Calculated properties

Task: estimate the ωB97M-V/SMD//B3LYP-D4 result for the third transition state in the aqueous cleavage of the Sc-O bond of Sc(OH)F(H2O)-OSc(OH)2(H2O) (a cluster model of Sc2O3) by HCl (3 further explicit waters, etchant at 1 mol/L, its parts already together, a path on which the metal first binds the new group; at this point: Sc-O breaks).
Answer: Sc-O Wiberg bond order (bond to the leaving group) 0.04, intrinsic atomic orbital charge on the central Sc 1.34 e and intrinsic atomic orbital charge on the leaving O -0.70 e